HSE06 + transition-state theory with r2SCAN prefactors predicts that H_i defect in amorphous In-W oxide, cation ratio In:W = 5:1 (independent structural model 6 with 165 atoms) (remark: a learned potential made the glass; the activation energy is too high, to judge by measurements on In-Ga-Zn oxides) has a base-10 logarithm of the defect diffusivity in cm²/s at 200 °C, Fermi energy at the conduction band edge, with trapping at charge -1 of -15.5 and a base-10 logarithm of the defect diffusivity in cm²/s at 400 °C, Fermi energy at the conduction band edge, with trapping at charge -1 of -10.9. HSE06 (relaxed in HSE06) + transition-state theory with r2SCAN prefactors predicts that interstitial hydrogen in low-density amorphous InGaZnO4 (5.24 g/cm³) (independent structural model 5 with 168 atoms) (remark: a learned potential made the glass; the activation energy is too high, to judge by measurements) has a base-10 logarithm of the defect diffusivity in cm²/s at 100 °C in the +1 charge state of -14.7, a base-10 logarithm of the defect diffusivity in cm²/s at 200 °C in the +1 charge state of -12.0, a base-10 logarithm of the defect diffusivity in cm²/s at 300 °C in the +1 charge state of -10.3 and a base-10 logarithm of the defect diffusivity in cm²/s at 400 °C in the +1 charge state of -9.1. DD-PBE0 + transition-state theory with r2SCAN prefactors gives interstitial H in amorphous In-Si oxide (In:Si = 14:1) (152-atom sample no. 4) (remark: a learned potential made the glass; the activation energy is too high, to judge by measurements on In-Ga-Zn oxides) a base-10 logarithm of the defect diffusivity in cm²/s at 100 °C in the +1 charge state of -15.3, a base-10 logarithm of the defect diffusivity in cm²/s at 200 °C in the +1 charge state of -12.4, a base-10 logarithm of the defect diffusivity in cm²/s at 300 °C in the +1 charge state of -10.5 and a base-10 logarithm of the defect diffusivity in cm²/s at 400 °C in the +1 charge state of -9.2. HISS + transition-state theory with r2SCAN prefactors predicts that H_i defect in amorphous In-Zn oxide, cation ratio In:Zn = 1:5 (sample-averaged) (remark: a learned potential made the glass; the activation energy is too high, to judge by measurements) has a base-10 logarithm of the defect diffusivity in cm²/s at 100 °C, Fermi energy at the conduction band edge, with trapping at charge -1 of -17.3.